First-principles data

Crystal & Symmetry & System & Theory & Remark & Electron affinity [eV] & lab value \\
\hline
MgO & P6$_3$mc & (11$\bar{2}$0) surface plane, 8.1 Å slab & BEEF-vdW & - & 2.96 & MgO (Fm-3m): electron affinity = 0.85 eV \\
Hf4S7Se & - & sheet & HSE06+SOC & - & 4.93 & - \\
GdCuO2 & R-3m & (11-20) surface, 7.2 Å film & DFT (PBEsol) & - & 2.19 & - \\
SrAgP & P63/mmc & (11-20) surface, 8.7 Å film & HSE06 hybrid DFT & - & 2.88 & - \\
rock-salt PbPo & - & (110) surface plane, 13.9 Å slab & TASK & - & 3.40 & - \\
VNbO$_5$ & P2$_1$/m & (010) surface plane, 7.4 Å slab & DFT (PBEsol) & - & 5.02 & - \\
VCl$_3$ & P$\bar{3}$1m & nanosheet, layer count 2 & HSE06+D3 & - & 5.25 & - \\
SrSbS2I & P21/m & (110) surface, 16.8 Å film & HISS & - & 3.73 & - \\
Hf2ZrS2Se4 & C2/m & sheet, 2 layers & DFT-LDA & - & 5.40 & - \\
AgScSrSSe$_2$ & Cmcm & (110) surface plane, 11.5 Å slab & HSE06 hybrid DFT & - & 3.06 & - \\
Cd$_2$Mg$_2$KAs$_3$ & R$\bar{3}$m & (11$\bar{2}$0) surface plane, 6.6 Å slab & SOGGA & - & 3.76 & - \\
Cd2HgSSe2 & Cmc21 & (010) surface, 3.7 Å film & TASK & - & 3.22 & - \\
ordered Ga$_{0.8}$Al$_{0.2}$Sb & I$\bar{4}$m2 & (100) surface plane, 4.3 Å slab & DFT-LDA & - & 4.11 & - \\
ordered Sr$_{0.5}$Ca$_{0.5}$Te$_2$ & P4/nbm & (100) surface plane, 3.4 Å slab & DFT-LDA & - & 4.01 & - \\
BiHgAs & - & (11$\bar{2}$0)-oriented slab, thickness: approx. 8 Å & v2-sregTM & - & 3.83 & - \\
In$_2$BiSb$_3$Te$_9$ & Cm & nanosheet, layer count 2 & rVV10 & - & 5.08 & - \\
Zn$_3$BeSeTe$_3$ & Cm & (010) surface plane, 8.3 Å slab & HISS & - & 2.94 & - \\
Sr$_3$GeO & Pnma & (100) surface plane, 14.2 Å slab & HSE06 hybrid DFT & - & 1.59 & - \\
Ga4N3P & R3m & (11-20) surface, 5.0 Å film & DFT (PBEsol) & - & 4.41 & - \\
InScS$_3$ & - & neutral Sc vacancy in a sheet, 20-atom supercell & TASK & doubtful: the cell, or its vacuum, may be too small for this result & 5.52 & - \\
SrS$_2$ & C2/c & (010) surface plane, 9.0 Å slab & DFT (PBEsol) & - & 3.07 & - \\
BeK$_2$Rb$_2$As$_2$ & R$\bar{3}$m & (11$\bar{2}$0) surface plane, 14.2 Å slab & r2SCAN meta-GGA & - & 1.99 & - \\
hexagonal K3Bi & P63/mmc & (0001) surface, 21.7 Å film & MS1 & - & 1.95 & - \\
Ba3AlN3 & P63/m & (0001) surface, 11.1 Å film & HISS & - & 1.66 & - \\
BaMgO2 & P4/nmm & (100) surface, 9.8 Å film & PBEsol+D3 & - & 1.40 & - \\
SrCuBiSe3 & P21/m & (010) surface, 4.1 Å film & DFT (PBEsol) & - & 3.28 & - \\
RhSr$_2$BaO$_5$ & Immm & (100) surface plane, 3.8 Å slab & HSEsol & doubtful: this k-mesh is coarse for a metal & 2.13 & - \\
BiSnSbTe$_4$ & P2/m & nanosheet, layer count 1 & HSE06 hybrid DFT & - & 4.17 & - \\
Zn$_3$Cd$_2$STe$_4$ & R3m & (11$\bar{2}$0) surface plane, 8.6 Å slab & DFT-LDA & - & 3.99 & - \\
Cd4HgS5 & Imm2 & (100) surface, 8.3 Å film & HSE06 hybrid DFT & - & 4.11 & - \\
Zr$_3$S$_2$Se$_4$ & - & neutral Zr vacancy (next to 4 S and 2 Se) in a sheet, 27-atom supercell & DFT-LDA & doubtful & 5.04 & - \\
ZnBeTe$_2$ & I$\bar{4}$2d & (110) surface plane, 8.3 Å slab & TM & - & 3.29 & - \\